[harmonic transition-state theory on RPBE//rev-vdW-DF2] conversion of Al(CH₃CH(CH₂)CH₃)3 and TiBr₄ into Al(CH₃CH(CH₂)CH₃)3Br and TiBr₃ (all adsorbed) on the aluminum-terminated (110) face of Al₃Ti (remark: the program warned about an electronic state): log10(k_f/s⁻¹) at 200 °C, per site at unit coverages = 12.9, log10(k_f/s⁻¹) at 300 °C, per site at unit coverages = 13.0, log10(k_f/s⁻¹) at 400 °C, per site at unit coverages = 13.1, base-10 logarithm of the per-site reverse rate constant in s⁻¹ at 300 °C and unit coverages = 9.7
[B2GP-PLYP-D3(BJ)//ωB97X-D3(BJ)] gas-phase dissociative electron attachment e⁻ + TMCTS → C3H13O4Si4 (SMILES C[SiH]1O[SiH]O[SiH](C)O[SiH](C)O1) + CH3⁻, parent molecule: 2,4,6,8-tetramethylcyclotetrasiloxane (remark: not checked against measurements): minimum energy thermochemically required for the reaction at 0 K = 4.01 eV